crystal, symmetry, method, density ρ [g/cm3], cohesive energy (E_coh) [eV per atom], experiment
tetragonal O2 Si1, #119, r2SCAN, 2.09, 6.46, O2 Si1 (hexagonal quartz-like): density 2.65 g/cm³; O2 Si1 (phase not stated): cohesive energy 433 kcal/mol